formula  space group  case  method  remark  result
Sn  Fm-3m  +1.2% uniaxial strain along [111]  DFT-LDA  -  DOS within ~0.2 eV of E_F 0.509 states/eV per atom; mean Fermi speed 15.70 10⁵ m/s
orthorhombic ordered PbS₀.₂₅Se₀.₇₅  Imma  -  PET-OMAD-S (machine-learned potential)  -  bulk modulus B_0 49 GPa
orthorhombic Ru₃Pd₂Ge₂Si₃  Cmmm  -  DFT (PBE)  doubtful: it includes the strain energy of another functional's geometry  enthalpy of formation -0.30 eV/atom
GeGa2Sb2Te7  P3m1  -  DFT (PBE)  doubtful: it includes the strain energy of another functional's geometry  enthalpy of formation -0.12 eV/atom
monoclinic In₃TeSeS  Cm  P = 1.5 GPa  PBE+D3(BJ)  -  mean atomic volume 29.0 Å³ per atom
ordered W₀.₅Mo₀.₅S₂  -  atomically thin sheet, uniaxial strain ε_yy = +6%, y in-plane and ⊥ shortest lattice vector  Stillinger-Weber (force field)  -  lowest optical phonon frequency at Γ (imaginary shown as negative) 135.3 cm⁻¹
orthorhombic Na₂Ge₂Se₅  Cmcm  -0.8% [010] uniaxial strain  HSE06 hybrid DFT  -  calculated E_g^dir 2.689 eV
Si7C6Ge  R3m  at 8 GPa  rev-vdW-DF2  -  mean atomic volume 11.2 Å³ per atom
tetragonal PbSnSeTe  P4/mmm  P = 2 GPa  DFT-LDA  -  relative volume change -3.421 %
tetragonal CaAu₂O₄  I4₁/a  lattice parameters set to SrAu₂O₄ values  r2SCAN meta-GGA  -  conduction-band effective mass 2.78 m0
orthorhombic Li₂BiSbTe₄  Pmma  -  SevenNet-l3i5 (machine-learned potential)  -  enthalpy of formation -0.41 eV/atom
wurtzite indium nitride  P6₃mc  +3% biaxial strain in (0001), no Poisson relaxation  PBE0  doubtful: it includes the strain energy of another functional's geometry  energy relative to the unstrained structure 24.30 meV atom⁻¹
monoclinic YInGa₂Al₂Sb₆  Cm  -  DFT (PBEsol)  -  enthalpy of formation -0.12 eV/atom
orthorhombic ordered Ba₀.₅Sr₀.₅ZrO₃  Pmm2  -  DFT-LDA  -  calculated E_g^dir 3.419 eV
tetragonal Ba₂SnPbO₆  P4/mmm  P = 4 GPa  BLYP  doubtful  DOS within ~0.2 eV of E_F 0.136 states/eV per atom
PbSiC2  R3m  -  DFT (PBE)  -  mean atomic volume 14.4 Å³ per atom